[LDA] LiSnBr3 in Cmc21, sheet, 1 layer: directionally averaged hole effective mass (harmonic mean) = 0.912 mₑ